{"formula": "AgZnInSe3", "sg": "I-42d", "xc": "DD-r²SCANH with spin-orbit coupling", "calculated E_gap [eV]": 1.35}